First-principles data

Compound	Space group	Method	Electron mean free path at 300 K [nm]
tantalum selenide (Ta<sub>2</sub>Se)	No. 129	phonons alone in PBEsol, at 300 K	3.7
Pt3Cd	Pm-3m	phonons alone in PBEsol, at 300 K	7.5
PaGeAs	No. 129	phonons alone in r2SCAN, at 300 K	7.0
LiPt2Ga	I4/mmm	phonons alone in PBEsol, at 300 K	33.3
Pt<sub>2</sub>CuIn intermetallic	No. 123	phonons alone in PBEsol, at 300 K	22.0
palladium bismuth telluride (Pd<sub>3</sub>Bi<sub>2</sub>Te<sub>2</sub>)	No. 164	phonons alone in PBEsol, at 300 K	8.1
hafnium cobalt silicide (HfCo<sub>2</sub>Si<sub>2</sub>)	No. 139	phonons alone in PBEsol, at 300 K	10.4
zirconium nitride (Zr<sub>2</sub>N)	No. 136	phonons alone in r2SCAN, at 300 K	5.8
zirconium lead hydride (Zr<sub>2</sub>PbH)	No. 140	phonons alone in PBEsol, at 300 K	4.0
titanium vanadium boride (TiVB<sub>4</sub>)	No. 191	phonons alone in PBEsol, at 300 K	13.1
PbNbSe2	P-6m2	phonons alone in PBEsol, at 300 K	8.2
LuCd2	P6/mmm	phonons alone in PBEsol, at 300 K	7.5
LiPtIn<sub>2</sub> intermetallic	No. 225	phonons alone in PBEsol, at 300 K	11.6
HfZr<sub>3</sub>Os<sub>4</sub> intermetallic	No. 139	phonons alone in PBEsol, at 300 K	56.0
lanthanum ruthenium germanide (LaRuGe)	No. 129	phonons alone in PBEsol, at 300 K	3.0
thorium silver antimonide (Th<sub>2</sub>AgSb<sub>3</sub>)	No. 115	phonons alone in PBEsol, at 300 K	4.1
PdIn intermetallic	No. 221	phonons alone in PBEsol, at 300 K	8.2
TiGe	Pnma	phonons alone in PBEsol, at 300 K	16.5
ZrAuIn<sub>2</sub> intermetallic	No. 123	phonons alone in r2SCAN, at 300 K	9.0
NaZnSn intermetallic	No. 129	phonons alone in PBEsol, at 300 K	6.6
CaCu intermetallic	No. 63	phonons alone in PBEsol, at 300 K	16.3
V2Mo2Os	R-3m	phonons alone in PBEsol, at 300 K	8.5
TaMoSe<sub>2</sub>S<sub>2</sub>	No. 187	phonons alone in PBEsol, at 300 K	2.8
yttrium hydride (YH)	No. 164	phonons alone in PBEsol, at 300 K	9.8